Simulation summary

Formula; Space group; System; Method; E_vac − E_VBM [eV]
Ga2AlPAs2; I-4m2; (100) surface, 7.9 Å film; PW91; 5.24
Hg2Zn3S5; -; (11-20)-oriented film, around 8 Å in thickness, indices relative to the ordered structure's axes; LDA; 5.95